Crystal & Symmetry & System & Functional & Remark & Result \\
\hline
amorphous SiO2 with 4.1 OH per nm² & - & band of the bend of CH bonded to two C (mixed with the C-C stretch of CH bonded to two C; the 2nd highest in wavenumber of 6 such; one mode per cell) at the reacting site after the step O-H* + SiPh(OMe)3 → O-SiPh(OMe)2* + MeOH, 1.5 nm² cell & r2SCAN+rVV10 & such values missed their lab check in r2SCAN+rVV10; one small patch, and a learned potential made the glass; the product may have lower forms & harmonic vibrational frequency 1458 cm⁻¹ \\
Ir atom dissolved interstitially in amorphous Ni$_{50}$Zr$_{50}$ & - & relaxed from the largest voids, site-averaged & RPBE on r2SCAN geometries & the same calculation in r2SCAN missed its lab check; a learned potential made the glass; single hops understate the barrier to diffusion & min E$_{m}$ (single hop) 0.84 eV \\
thermal ALD of ruthenium on Ru(10-15) with RuCp(CO)2Et as the precursor and O$_{2}$ as the co-reactant & - & doses: 10 Pa for 2 s then 100 Pa for 10 s, with 5 s purges & a mean-field microkinetic model on rev-vdW-DF2 (worse than guessing on published processes) & this model missed its lab check; every site acts as a step edge in the model; the precursor already loosens a ligand as it lands; the model has no sink for the precursor's carbon, so any that stays limits growth; saturation is unsure, as dense layers rebuild the surface; self-limited growth & net areal density of Ru atoms added per cycle at 200 °C 2.9 atoms/nm²; net areal density of Ru atoms added per cycle at 300 °C 3.2 atoms/nm²; net areal density of Ru atoms added per cycle at 400 °C 3.8 atoms/nm² \\
aqueous Si-N scission with HF$_{2}$⁻ as the etching species (Si(CH$_{3}$)(OH)$_{2}$-NHSiH$_{3}$ cluster for SiCN) & - & associative attack at 1 molar etchant, with 3 more water molecules included explicitly & B3LYP-D4/C-PCM & this method missed its lab check; ωB97M-V's Si-N barriers are far below those from measured etch rates & Gibbs free energy rise ΔG (25 °C, between the two barrier-defining points of ωB97M-V) 64.9 kJ/mol \\
ZnO & P63mc & Na on Zn's site at the I2 stacking fault on (0001), charge -1 & PBEsol on r2SCAN geometries & not checked against measurements & dopant segregation energy at the site closest to the fault plane, taken from the side of the polar fault with the lower dopant energy, negative values meaning segregation is favored 0.072 eV; minimum segregation energy over sites near the planar fault, for the side of the polar fault on which the defect has the lower energy, negative if bound to the fault 0.027 eV \\
gaseous PH2F & - & name: fluorophosphine & ωB97M-V//ωB97X-D3(BJ) & not checked against measurements; the ion is at best metastable & adiabatic electron affinity (AEA) -0.46 eV; vertical detachment energy of the anion 0.71 eV \\
F-passivated 2×1 Si(100) surface with each dimer atom capped by a single F & - & one impact of a neutral 50 eV Ar atom, incident along the normal, on a line that passes 1.31 Å from Si 2.5 Å below the top and 0.63 Å from Si 3.9 Å below the top, slab at 0 K, at the moment of the greatest force on the projectile & r2SCAN molecular dynamics & one trajectory, not a mean & force on the bombarding species 51.1 eV/Å; distance between the projectile and the nearest Si atom 1.44 Å; instantaneous penetration depth of the projectile from the topmost host atom (negative above it) 2.67 Å; E$_{k}$(projectile) 13.98 eV \\
hydroxylated anatase TiO$_{2}$ (001) (4.7 terminal OH nm⁻²) loaded with 0.8 HCl nm⁻² & - & lateral cell area of 1.28 nm² & r2SCAN+rVV10 & a rebuilt layer, which a real surface needn't reach; from a provisional projection & mean ICOHP per H–O bond, added H with 1 O neighbours -9.38 eV; mean ICOBI per H–O bond, added H with 1 O neighbors 0.78 \\